First-principles data

VMoIrRh in Pmmm / PET-OMat-S (machine-learned potential) / shear modulus (Hill average): 126.3 GPa / Young's modulus (Hill average): 325.3 GPa / Poisson's ratio (Hill average): 0.287 / longitudinal speed of sound in a polycrystal: 5.748 km/s / transverse speed of sound in a polycrystal: 3.141 km/s / elastic Debye temperature: 429.4 K
Hg2Zn4S3Se3 in P3m1, +2% strain applied along the [0001] axis / DFT-HSE06 / lattice constant a: 4.024 Å / lattice constant c: 20.28 Å / density: 5.813 g/cm³ / mean distance to the nearest neighbour: 2.429 Å / shortest distance from Zn to its first shell of neighbours: 2.353 Å / longest distance from Zn to its first shell of neighbours: 2.485 Å
ZrPt2Cu in I4/mmm, lattice parameters set to TiPt2Cu values / DFT-PBEsol / phonon-limited resistivity at 300 K: 7.2 μΩ cm
KRbLi2ZrTe4 in P2 / DD-RSH-CAM / calculated smallest direct gap: 3.022 eV
Ba2ScZrO6 in Fm-3m / DFT-PBEsol / volume: 14.5 Å³ per atom
AlNi2Cu3 in P6/mmm / WC (remark: doubtful: it includes the strain energy of another functional's geometry) / formation energy: 0.00 eV per atom
A15 Cr3Pt in Pm-3n / DFT-r2SCAN (remark: without LO-TO splitting) / highest zone-center phonon: 257 cm⁻¹
CaMn2P2 in P-3m1, -1.5% strain applied along the [0001] axis / DFT-HSE06 (remark: doubtful) / energy relative to the unstrained cell: 1.358 meV/atom / uniaxial stress, positive in tension: -1.428 GPa
TaW2Mo in Immm, at 4 gigapascals / HISS / lowest optical phonon at the zone centre (negative if imaginary): 164.5 cm⁻¹
NaAg4Cl5 in I4/mmm / r²SCAN+D3(BJ)-ATM / mean electronic relative permittivity: 4.048 / long-wavelength refractive index (mean over directions): 2.012 / birefringence (extraordinary less ordinary index): -0.027
MoSiB4 in P6/mmm / WC / density of states within about 0.2 eV of the Fermi level: 0.491 states/eV per atom
orthorhombic osmium diboride, biaxial ε∥ = -2%, (001) plane / PET-OMat-S (machine-learned potential) / energy relative to the unstrained cell: 15.26 meV/atom / mean in-plane stress, positive in tension: -13.80 GPa
AgMgSbO4 in I-4 / MACE-MPA-0 (machine-learned potential) / elastic constant C44: 14.83 GPa / Poisson's ratio (Hill average): 0.372 / longitudinal speed of sound in a polycrystal: 3.741 km/s / transverse speed of sound in a polycrystal: 1.688 km/s / elastic Debye temperature: 216.7 K
Pb2Cd2S3Te in Pm, +3% strain applied along the [010] axis / DFT (LDA) / volume: 28.4 Å³ per atom
Sr2AuSb in P4/mmm / DFT-PBEsol / lowest optical phonon at the zone centre (negative if imaginary): 31.71 cm⁻¹ / resistivity from phonons at 300 K (in the basal plane): 108.2 μΩ cm / resistivity from phonons at 300 K (along c): 21.97 μΩ cm / electron-phonon coupling constant λ: 0.452 / electrons' mean free path at 300 K: 6.460 nm
CaMgO2 in Pmmn, +1.6% biaxial strain in the (001) plane / DFT-r2SCAN / lattice constant a: 3.198 Å / lattice constant b: 4.672 Å / lattice constant c: 6.350 Å / density: 3.373 g/cm³ / mean distance to the nearest neighbour: 2.188 Å / shortest distance from Ca to its first shell of neighbours: 2.313 Å